Calculated properties

We ran RPBE//r2SCAN+rVV10 on the reaction Ge2H6(g) + H* → GeH3* + GeH4(g) (exchange with a surface group; the molecule's Ge atom gives one of its own H atoms to the leaving group, and takes the surface's) at a surface Si atom on (111) face of silicon capped with hydrogen atoms (1.15 nm² slab cell) (remark: not checked against measurements) and found that its ΔE_ads before reaction (negative if bound) is 0.14 eV, its overall reaction energy, from separated reactants to separated products is 0.07 eV, its energy of reaction from isolated reactants to adsorbed products, before any product desorbs is 0.19 eV and its desorption energy E_des (gaseous product) is -0.12 eV. We ran HSE06-D3(BJ)//r2SCAN+rVV10 on the reaction NH3(g) + H* → NH2* + H2(g) (exchange with a surface group; the two bonds swap partners) at a surface C atom on hydrogen-covered 4H-SiC(000-1) (0.98 nm² slab cell) (remark: not checked against measurements) and found that its ΔE_ads before reaction (negative if bound) is -0.16 eV, its overall reaction energy, from separated reactants to separated products is 1.27 eV, its energy of reaction from isolated reactants to adsorbed products, before any product desorbs is 1.21 eV and its desorption energy E_des (gaseous product) is 0.07 eV. We ran HSE06-D3(BJ)//r2SCAN+rVV10 with a ωB97M-V cluster correction on the reaction SiCl2(g) → SiCl2* (addition to dangling bonds; the Si atom bridges the two sites) at the two atoms of one dimer (bare Ge and bare Ge) on otherwise H-terminated Si(001)-(2×1) (2.36 nm² slab cell) (remark: not checked against measurements; one of the step's bonds has already formed) and found that its ΔE_ads before reaction (negative if bound) is -1.22 eV. We ran HSE06-D3(BJ)//r2SCAN+rVV10 on the reaction GeH4(g) → GeH3* + H* (dissociative adsorption) at two bonded surface atoms (bare Ge and bare Ge) on otherwise H-covered Ge(110) (1.36 nm² cell) (remark: not checked against measurements) and found that its ΔE_ads before reaction (negative if bound) is -0.45 eV and its energy of the product relative to the separated reactants is -1.90 eV. When the etch step (*O)3SnF + H2O(g) → (*O)2SnF(OH)···*OH (H2O adding across the Sn-O back bond; Sn in place of the reacting Si atom) on hydroxylated (101) face of α-cristobalite (SiO2) bearing 4.9 Q³ silanols per nm² (periodic slab with a lateral area of 1.63 nm²) is calculated with HSE06-D3(BJ)//r2SCAN+rVV10 with a ωB97M-V cluster correction (remark: not checked against measurements), the energy of adsorption before reaction (negative = favourable) is -0.93 eV and the E(product) − E(separated reactants) is -0.61 eV. We ran HSE06-D3(BJ)//r2SCAN+rVV10 with a CCSD(T) cluster correction on the etch step (*N)2(*NH)Si(OH) + HF(g) → (*N)2SiF(OH)···*NH2 (HF adding across the Si-N back bond (to *NH)) on β-Si3N4(0001) with NH2 and NH coverages of 6.0 and 6.0 nm⁻² (periodic slab with a lateral area of 1.50 nm²) (remark: not checked against measurements) and found that its energy of adsorption before reaction (negative = favourable) is -0.62 eV and its E(product) − E(separated reactants) is 0.54 eV. When the etch step Cl2(g) → Cl (on 1 Hf and 1 O) + Cl (on 1 Hf) (Cl2 breaking its Cl-Cl bond) on bare monoclinic HfO2(-111) (1.31 nm² cell) is calculated with rev-vdW-DF2//r2SCAN+rVV10 (remark: not checked against measurements), the adsorption energy of the reactant in the initial state, negative when bound is -0.66 eV and the E(product) − E(separated reactants) is -0.68 eV.